rVV10 predicts that C13H10N4O5 [C2] (+3% biaxial strain parallel to (010), zero out-of-plane strain) has an E_strained − E_unstrained of 2.007 meV/atom and a direction-averaged in-plane stress σip (positive for tension) of 0.963 GPa.